Simulation summary

formula & space group & case & functional & remark & result \\
\hline
Y$_3$NiAl$_3$Ge$_2$(10$\bar{1}$0) surface & P$\bar{6}$2m, #189 & film 17.9 angstroms in thickness & r2SCAN meta-GGA & - & surface energy 1.2 J/m2 \\
Mg$_2$CdN$_2$(110) surface & I4/mmm, #139 & film 6.6 angstroms in thickness & DFT-LDA & - & computed band gap 0.4 eV \\
Ti3Sn & I4/mmm & (100) surface, 4.0 Å film & HSE06 hybrid DFT & doubtful: it includes the strain energy of another functional's geometry & surface energy 1.7 J/m2 \\
Ag$_2$TcI$_6$ & R$\bar{3}$, #148 & substitutional bismuth impurity at the technetium site, 1/4 substitution & rVV10 & - & density of states within about 0.4 eV of the Fermi level 0.833 states/eV per atom \\